Crystal	Symmetry	Functional	Result
Li5NbO5	C2/c	r²SCAN	DOS effective mass md* of the conduction band 0.99 mₑ; effective density of states in the conduction band at 300 K 2.5e+19 cm^-3; energy distance from the lowest conduction band to the next 0.15 eV; hole effective mass 3.6 mₑ; hole density-of-states effective mass 10 mₑ; effective density of states in the valence band at 300 K 8.4e+20 cm^-3
ZrAuSb₂	No. 38	r²SCAN	V/N 23 Å3/atom